- Pt₂CuAgBi₄ [P2/m]: SOGGA computed band-gap energy 0.00 eV
- Nb5CrW4 [Cm]: DFT-r2SCAN computed band-gap energy 0.00 eV